Task: estimate the GAM result for Li_Co in Na₂CoSe₂ (Ibam) (1 in 6) (remark: not the ground state).
Answer: electronic DOS in a window of about ±0.4 eV centered on the Fermi energy 0.513 states/eV per atom, spin polarisation in the vicinity of the Fermi level -83.56 %, total magnetization of the cell 16 μB and max. atomic spin moment ms 2.237 μB

Task: estimate the HSE06 result for Y2PdAuAl4 (Amm2).
Answer: electronic DOS in a window of about ±0.4 eV centered on the Fermi energy 0.212 states/eV per atom